{"compound": "fluorinated monoclinic HfO2(-111), with 18.3 F per nm²", "system": "reaction Hf(C2H5)2* + F* + C2H6(g) → Hf(C2H5)3* + HF(g) at a top Hf atom (originally bonded to 6 F; already out on the surface, 6.3 Å from its lattice site), in a rebuilt form of the surface, 1.31 nm² cell", "method": "r2SCAN+rVV10", "remark": "not checked against measurements; the surface has many rebuilt forms, and lower ones may exist; the surface is metastable, as it has a lower form", "ΔE_rxn for the ligand-uptake step [eV]": 2.61}